fluorinated β-Ga2O3(010) with 11.6 F/nm², reaction Ga* + 3 F* + en(g) → Ga vacancy + GaF3(en)(g) (en = ethylenediamine) at a top Ga atom (originally bonded to 3 F and 2 O), 1.37 nm² cell by ωB97M-V//r2SCAN+rVV10 (remark: not checked against measurements; the surface is metastable, as it has a lower form) → overall energy of reaction per atom etched 2.85 eV
argutite (germanium(IV) oxide), mercury-for-germanium substitution, charge 0, spin 1, about D2h symmetry, nucleus: O with 2 Ge at 1.84 Å and 1 Hg at 2.06 Å, 2.06 Å from the atom with the most spin, mean of 2 alike by r2SCAN on HSE06 geometries (remark: in a test radical the isotropic part was over 25% off the all-electron value) → isotropic ¹⁷O HFCC -50.1 MHz, anisotropic ¹⁷O hyperfine coupling constant b (A∥ = a + 2b) -15.9 MHz
antipolar orthorhombic (Pbca) ZrO2 with La on 6.25% of the cation sites and compensating vacancies on 1.56% of the O sites, clamped to the polar phase's (111) plane at -1% biaxial strain, in its own lowest orientation, one quasi-random Zr30La2O63 cell by r2SCAN+rVV10 (remark: not checked against measurements) → pseudocubic short-axis length 5.044 Å, median of the three pseudocubic lattice parameters 5.105 Å, longest pseudocubic lattice constant 5.272 Å
Hf0.5Zr0.5O2 in the polar orthorhombic Pca2_1 phase, (011) film at -1% biaxial strain, one quasi-random Hf16Zr16O64 cell, uniform polarization reversal with oxygen crossing the cation planes, through Pbcm by DFT (LDA) (remark: the same calculation in r2SCAN+rVV10 missed its lab check; real films switch at far lower fields) → intrinsic switching field from the maximum slope of the energy path, forward 16.5 MV/cm, E_c,int from the path's maximum slope, backward direction 16.7 MV/cm